| Formula | Space group | System | Theory | Remark | Result |
|---|---|---|---|---|---|
| Au4InSb | P2/c | - | r²SCAN | - | computed band gap 0.00 eV |
| Y3BiRu4O14 | R-3m | 99Ru Mössbauer spectrum | r²SCAN | - | mean IS (vs. metallic Ru) -0.27 mm/s |
| Cu2NiInS4 | I-42m | - | r2SCAN+SOC | - | Ni orbital magnetic moment (spin quantization axis along c) 0.095 Bohr magnetons; local orbital moment on Ni for spin quantisation along the a axis 0.088 Bohr magnetons |
| Ni15PdSb4 | P4/mmm | - | r²SCAN | - | magnetization M 0.09 μB/atom |
| Tm2OS2 | P21/c | - | r2SCAN shifted to the HSE06 gap | 4f levels left out | threshold energy for direct absorption of 1 per micrometer 3.80 eV; computed excess of the optical onset over the energy gap 0.12 eV; threshold energy for direct absorption of 10 per micrometer 4.21 eV; 589 nm absorption coefficient due to k-conserving transitions 0.00 per μm; ideal solar conversion efficiency of a 0.5 micron thick PV cell without phonon-assisted absorption 0.3 % |
| V2CSb | R-3m | - | r²SCAN | metallic, and in good metals electrons carry most of the heat | bulk/shear modulus ratio 1.83; longitudinal wave velocity 6.00 km/s; v_t 3.38 km/s; v_m 3.76 km/s; Debye temperature (Θ_D) 467 K; minimum lattice thermal conductivity 1.2 W/(m·K) |
| CsK2O | P-1 | - | HSE06 | - | computed band gap 0.00 eV |
| Sc5TiAg4 | P4/mmm | - | r²SCAN | - | mean net atomic charge of Sc from Bader analysis 1.43 e; mean net atomic charge of Ti from Bader analysis -0.92 e; mean net atomic charge of Ag from Bader analysis -1.56 e |